formula, symmetry, case, method, result
Sc2Bi, P4/nmm, (001) facet, r2SCAN+rVV10, work function 3.0 eV
Al5As3Se3, Pmm2, -, DD-RSH-CAM with spin-orbit coupling, theoretical band gap 2.4 eV
YCuIn, P-62m, -, r2SCAN+rVV10, width of the hyperbolic range of photon energy 0.00 eV; chroma C* 5; lightness L* 77; redness a* -1; yellowness b* 4; least plasma energy over polarisations 2.44 eV
Na2Nb4O11, R3c, -, r2SCANh, "electronic permittivity 5.01; lowest optical vibration at Γ 56 cm⁻¹; highest vibration at Γ, with the longitudinal shift 900 cm⁻¹"
GeAs4Te7, P-3m1, -, G₀W₀@HSE06 with spin-orbit coupling, inversion energy by G0W0 (negative if inverted) 0.41 eV; margin of the class by G0W0 0.41 eV
Y5SnSe4, I4/m, -, "r2SCAN, with independent particles", film's extinction coefficient k at 365 nm 1.43; film's refractive index n at 365 nm 2.08
Pd2InGa, P63/mmc, -, "r2SCAN, from the Fermi surface", mean plasma frequency 6.02 eV
Ba2LaRuO6, C2/m, -, DFT (r2SCAN), density 6.47 g/cm³; energy above competing phases -32 meV/atom; cohesive energy 5.78 eV/atom
TaRhP, Pnma, -, DFT (PBEsol), bulk modulus 269 GPa
Mg2Zn3Te5, C2, -, DFT (r2SCAN), net magnetic moment 0.0 μB/atom
RhPdSn, Pnma, (013) surface, DFT (r2SCAN), work function 4.7 eV
AgAlGeO4, R3c, -, DFT (r2SCAN), static dielectric constant 4
La2W2O9, P2_1/c, -, DFT (r2SCAN), theoretical least direct gap 3.71 eV; theoretical band gap with spin-orbit coupling 3.69 eV
Sc2Ti2O7, Fd-3m, -, "r2SCAN with the gap of HSE06, with independent particles", film's extinction coefficient k at 365 nm 0.00; film's refractive index n at 365 nm 2.52
TiPd2Al3, P4/mmm, -, DFT (r2SCAN), phonon-limited resistivity at 300 K along the best direction in r2SCAN 16.82 μΩ cm
Sc3InS6, C2/c, -, hybrid DFT (HSE06), net magnetic moment 0.0 μB/atom